First-principles data

Task: estimate the r2SCAN+rVV10 result for RbLiHgS₂ (I4̄m2, No. 119).
Answer: Rb 4p orbital occupancy per atom 6.0, occupied Rb 4p band center relative to the valence band maximum -10.53 eV, Hg 5d orbital occupancy per atom 9.9, occupied Hg 5d band center relative to the valence band maximum -6.47 eV, S 3p orbital occupancy per atom 5.2 and occupied S 3p band center relative to the valence band maximum -1.76 eV

Q: What does r2SCAN give for Sc₅Sn₂As (I4/mcm, No. 140)?
A: The calculated energy gap including spin-orbit interaction is 0.00 eV.

Q: What does r2SCAN+rVV10 give for CuRe₂(NH₃)₄O₈ (P1̄, No. 2)?
A: The net magnetic moment μ is 0.04 Bohr magnetons per atom.

Task: estimate the r2SCAN+rVV10 result for ordered MoTe₁.₅S₀.₅ (P3m1, No. 156).
Answer: VB1–VB2 splitting 0.65 eV

Q: What does r2SCAN shifted to the HSE06 gap give for RbK₂OF (P2₁/m, No. 11)?
A: The refractive index n (λ → ∞) is 1.60, the electronic part of the relative permittivity (εel) is 2.55, the n(589 nm) is 1.65, the static electronic birefringence is 0.054, the 589 nm birefringence is 0.075 and the energy at which direct absorption first reaches 1 per micrometre is 2.94 eV.

Q: What does r2SCAN give for CoIrGa₂ (Fm3̄m, No. 225)?
A: The average volume per atom is 13.0 Å^3/atom.

Task: estimate the r2SCAN result for Y2Ti3Si4 (P21/c).
Answer: rigidity modulus 83.7 GPa, Young modulus 203 GPa, Poisson ratio (ν) 0.21, calculated density 4.47 g/cm^3, bulk modulus (K) 117 GPa and universal elastic anisotropy (AU) 0.12

Task: estimate the r2SCAN+rVV10 result for Tl2InI5 (Cm).
Answer: mean Bader charge on thallium atoms 0.65 e, mean Bader charge on indium atoms 1.18 e and mean Bader charge on iodine atoms -0.50 e